Simulation summary

## GaAs (gallium(III) arsenide), (Zn_{Ga}–H_{i}) defect complex, charge state 0
DFT-r2SCAN results
mean QTAIM charge q(Ga) of 2 atoms 4.4 Å from the centre of the defect: 0.66 e

## bare β-Ga2O3(010), surface Ga atom (bonded to 5 O; 1.7 Å below the adsorbate-free surface's top heavy atom) beside intact adsorbed hexafluoroacetylacetone (enol), coverage 0.73 per nm²
r2SCAN on r2SCAN+rVV10 geometries results
remark: the surface is metastable, as it has a lower form; at best metastable, as a reacted form is lower; a bond of the surface opens
Ga Bader charge (ground state): 1.95 e
Bader atomic charge q(Ga) in the core-hole final state, hole charge counted: 2.33 e

## wurtzite GaN (space group P63mc), Sc on Ga's site next to interstitial Be, charge +2
DFT-r2SCAN results
mean QTAIM charge q(Ga) of 2 atoms 3.8 Å from the centre of the defect: 1.59 e
Bader partial charge q on one gallium atom lying 3.9 Å from the defect center: 1.58 e
Bader partial charge q on one nitrogen atom lying 4.5 Å from the defect center: -1.61 e